[GGA-PBEsol] TaRuAgCu (Pmmm): Poisson's ratio from the Hill-averaged bulk and shear moduli = 0.372, longitudinal acoustic velocity (polycrystalline average) = 4.730 km s⁻¹, isotropic aggregate V_S = 2.137 km s⁻¹, elastic Debye temperature θ_D = 293.5 K
[DFT-LDA] Sc₃GeO (#221): Poisson's ratio from the Hill-averaged bulk and shear moduli = 0.330, longitudinal acoustic velocity (polycrystalline average) = 6.258 km s⁻¹, isotropic aggregate V_S = 3.154 km s⁻¹, elastic Debye temperature θ_D = 423.5 K